Simulation summary

formula & symmetry & system & theory & remark & H₂O dissociation barrier starting from the gas-phase molecule at the DFT level used [eV] \\
\hline
Ba₂HfO₄(001) surface & I4/mmm & - & r2SCAN meta-GGA & on (001), with the saddle 0.92 eV below the gas & 0.00 \\
HgGaAlO4 & Imma & (110) surface & r2SCAN meta-GGA & on (110), with the saddle 0.71 eV below the gas & 0.00 \\